We ran r2SCAN+rVV10 on FInO (space group No. 57) and found that its formation energy is -2.3 eV per atom.